Formula & Symmetry & Case & Theory & Remark & Result \\
\hline
Sc3NiCu2 & Cmmm & biaxial ε∥ = -3%, (001) plane & hybrid DFT (HSE06) & - & calculated band gap 0.00 eV \\
Pb2CaMoO6 & C2/m & - & hybrid DFT (HSE06) & - & density 7.568 g/cm³; mean distance to the nearest neighbour 2.060 Å; lattice constant a 9.830 Å; lattice constant b 5.769 Å; lattice constant c 6.029 Å; β of the conventional cell 123.9 ° \\
trigonal BaSi2 & - & uniaxial strain ∥ [11-20]: -0.8% & DFT (PBEsol) & - & electron-phonon coupling constant λ 0.412; electrons' mean free path at 300 K 8.005 nm \\
Pb2Zn3S2Se3 & R3m & with the lattice vectors of Hg2Zn3S2Se3 & PET-OMAD-S (machine-learned potential) & without LO-TO splitting & highest zone-center phonon 341 cm-1 \\
AlVO4 & C2/m & - & MACE-MPA-0 (machine-learned potential) & - & bulk modulus 138 GPa \\
Mg2Hg2S3Se & R3m & - & r2SCAN+rVV10 & - & volume 24.8 Å³/atom \\
Ag3Cd2BiO6 & C2/m & biaxial ε∥ = -2%, (010) plane & DFT (PBEsol) & without LO-TO splitting & highest zone-center phonon 589 cm-1 \\
HfSnO4 & Cmmm & at 7.5 GPa & DFT (PBEsol) & - & volume 11.9 Å³/atom \\
Ba2AlAu & Amm2 & - & WC & - & density of states within about 0.2 eV of the Fermi level 0.767 states/eV per atom; mean Fermi velocity 3.071 10⁵ m/s \\
Cd4Zn2SeS3Te2 & C2 & -4.5% biaxial strain in the (001) plane, other dimensions held & hybrid DFT (HSE06) & without LO-TO splitting & highest zone-center phonon 325 cm-1 \\
CdMg3S3Se & R3m & - & DFT (r2SCAN) & - & calculated band gap 2.77 eV \\
Pb2CrSbO6 & C2/m & - & HISS & - & volume 12.3 Å³/atom \\